First-principles data

germanium-I, Bi(Ge)–S(Ge) center, at the measured lattice, charge -1, atom: Ge with 1 S at 2.27 Å and 3 Ge at 2.42 to 2.49 Å, 2.3 Å from the defect by PBEsol ΔSCF on r2SCAN geometries (remark: such values missed their lab check; one k-point can split like atoms by about 0.3 eV) -> Ge 2p BE shift vs. pristine crystal 0.12 eV
Si₀.₅Ge₀.₅ grown pseudomorphically on Si(001), Ge atom (bonded to 3 Si at 2.40 to 2.67 Å and 1 Ge at 2.52 Å; 2.1 Å from the defect's centre; 6.0 Å into the Si0.5Ge0.5 from the interface) at a Ge vacancy (charge -2; 4.9 Å into the Si0.5Ge0.5 from the interface) in a stack by PBEsol ΔSCF on HSE06 geometries (remark: atoms' shifts narrowly missed their lab check; one small model of the interface) -> Ge 2p XPS peak shift towards higher binding energy from the mean peak position inside defect-free Si₀.₅Ge₀.₅ -0.78 eV, initial-state Ge 2p CLS vs. the mean line of the defect-free Si₀.₅Ge₀.₅ interior -0.65 eV, Ge 2p core-level shift due to final-state screening, measured from the interior average of the Si₀.₅Ge₀.₅ with the defect absent -0.13 eV
SiO₂/strained-Si₀.₇₅Ge₀.₂₅(001) (in-plane lattice constant of Si), Ge atom (bonded to 3 Si at 2.40 to 2.55 Å; 2.0 Å from the defect's centre; 7.3 Å into the Si0.75Ge0.25 from the interface) at a Ge vacancy (charge 0; 6.3 Å into the Si0.75Ge0.25 from the interface) in a stack by r2SCAN ΔSCF on HSE06 geometries (remark: atoms' shifts narrowly missed their lab check; one small model of the interface; the alloy is an ordered stand-in; not converged with the cell's size) -> Ge 2p binding energy shift with respect to the same atom without the defect -0.31 eV
HfO2/SiO2 on Si0.75Ge0.25(001) strained to Si, Ge atom (bonded to 2 Si at 2.33 to 2.35 Å, 1 Ge at 2.42 Å and 1 Sb at 2.60 Å; bonded to the added Sb; 1.9 Å into the Si0.75Ge0.25 from the Si0.75Ge0.25/SiO2 interface at the channel's lower face) at a Si dangling bond (backed by two Ge and one Si) with Sb in place of the Si (charge 0; 0.2 Å into the Si0.75Ge0.25 from the Si0.75Ge0.25/SiO2 interface at the channel's lower face) in a stack by PBEsol ΔSCF on HSE06 geometries (remark: atoms' shifts narrowly missed their lab check; one small model of the interface; the alloy is an ordered stand-in) -> Ge 2p binding energy shift with respect to the same atom without the defect 0.06 eV, Ge 2p initial-state shift referenced to the same atom without the defect 0.09 eV, final-state term of ΔEB(Ge 2p) relative to the same atom in the defect-free model -0.03 eV